Computed values

We ran HSE03 on SrMoS3 (space group Pm-3m) and found that its near-Fermi-level density of states (DOS, window half-width ≈ 0.2 eV) is 0.458 states/eV per atom.
We ran r2SCAN+D3(BJ) on CdBi2S4 (space group R-3m) and found that its stiffness matrix element C13 is 22.84 GPa, its stiffness matrix element C33 is 43.99 GPa, its stiffness matrix element C44 is 17.89 GPa and its Poisson's ratio (Hill) is 0.271.
When Mg3SnSe2Te2 (space group R3m) (under biaxial strain of +2.4% in the (11-20) plane, other dimensions fixed) is calculated with DFT (r2SCAN), the m_e* is 0.26 m_e.
When CoPtBr6 (space group C2/m) ((010)-layered antiferromagnetic order) is calculated with hybrid DFT (HSE06), the net magnetic moment μ is 0.00 μB/atom.
When TiSiO4 (space group Cmmm) is calculated with DFT-LDA, the m_e* is 0.80 m_e.
We ran MACE-MPA-0 (machine-learned potential) on SrZrIrAl (space group F-43m) and found that its lowest zone-center optical phonon frequency (negative if imaginary) is 90.59 cm⁻¹.
When Co2TaSi2 (space group I4/mmm) (-1.2% isotropic strain within the (100) plane) is calculated with DFT (PBEsol), the average volume per atom is 12.2 Å³/atom.
When TiRhPdGa (space group F-43m) (with the lattice vectors of MnRhPdGa) is calculated with LDA (VWN), the near-Fermi-level density of states (DOS, window half-width ≈ 0.2 eV) is 0.879 states/eV per atom and the mean Fermi speed is 2.648 10⁵ m/s.
We ran HISS on Sr2ZrNi3Sb4 (space group P-4m2) and found that its average volume per atom is 22.2 Å³/atom.
When In3Ag2Co2Sb3 (space group P3m1) (-3.6% uniaxial strain along [1-100], other dimensions held) is calculated with hybrid DFT (HSE06), the computed bandgap energy is 0.00 eV.
When MgBi2O4 (space group C2/m) is calculated with MACE-MPA-0 (machine-learned potential), the average volume per atom is 15.0 Å³/atom.
When Ta3MgN (space group Cmcm) is calculated with DFT (r2SCAN), the density is 12.41 g cm⁻³, the mean nearest-neighbour distance is 2.275 Å, the unit-cell edge length a is 2.964 Å, the cell length b is 11.29 Å, the lattice parameter c is 9.295 Å and the avg. NN distance at the Mg site (8 neighbors) is 2.928 Å.
We ran DFT (PBEsol) on Co3Ni4 (space group R3) and found that its computed bandgap energy is 0.00 eV.
We ran MACE-MPA-0 (machine-learned potential) on Mg2Zn5O7 (space group Imm2) (Imm2 ordering, 48% unlike pairs) and found that its ΔE relative to the Imm2 ordered structure (29% unlike pairs) is -2.960 meV atom⁻¹.
When ordered inverse spinel Zn2TiO4 is calculated with DSH, the computed bandgap energy is 5.36 eV. Experimentally, Zn2TiO4 (cubic inverse spinel, Fd-3m) has an optical gap of 3.56 eV (direct Tauc plot, phase assigned within multiphase powder, diffuse reflectance Tauc plot).
We ran DFT (r2SCAN) on WMoSi4C6 (space group P3m1) and found that its near-Fermi-level density of states (DOS, window half-width ≈ 0.4 eV) is 0.293 states/eV per atom.
We ran SevenNet-l3i5 (machine-learned potential) on Sr4Ga6O12S (space group I-43m) and found that its E_f is -2.21 eV atom⁻¹.
We ran DFT (PBEsol) on KO3Br (space group P21/m) (with the lattice vectors of KO3Cl) and found that its lowest zone-center optical phonon frequency (negative if imaginary) is 45.02 cm⁻¹, its average high-frequency dielectric constant is 2.709 and its n_∞ (orientational average) is 1.646. As measured, unstrained KO3Br (rhombohedral, R3m) has a refractive index of 1.68 (single crystal, at 589 nm, in the basal plane).
When cubic double perovskite Sr2AlNbO6 is calculated with DFT (r2SCAN), the average volume per atom is 11.8 Å³/atom.
We ran hybrid DFT (HSE06) on AgAu2InBi2 (space group P-4m2) and found that its computed bandgap energy is 0.00 eV.
When Mg2HgZnSe3S (space group Cm) is calculated with hybrid DFT (HSE06), the computed E_g^dir is 2.221 eV and the hole effective mass (harmonic mean over directions) is 0.396 m_e.
When SrMnIrAs2 (space group F222) is calculated with DFT (PBEsol), the E_f is -0.60 eV atom⁻¹.
We ran DFT (PBEsol) on Ti2Si3C5 (space group I-4m2) (remark: doubtful: the gap is so narrow that the bands may be inverted) and found that its hole effective mass (harmonic mean over directions) is 0.676 m_e.
We ran DFT (r2SCAN) on Sc4Au3Cu (space group P4/mmm) and found that its density is 9.191 g cm⁻³, its mean nearest-neighbour distance is 2.893 Å, its unit-cell edge length a is 3.350 Å, its lattice parameter c is 13.43 Å and its avg. NN distance at the Au site (8 neighbors) is 2.923 Å.